Calculated properties

r2SCAN+rVV10 predicts that MgGa2P4 (space group I-42m) has a volume of 20.4 Å³/atom.

r2SCAN+rVV10 gives silver perrhenate (AgReO4) (space group I4_1/a, No. 88) a density of 7.36 g/cm³, an energy above competing phases of -151 meV/atom and a cohesive energy of 5.19 eV/atom. As measured, AgReO4 (I41/a) has a density of 7.05 g/cm³ (298 K).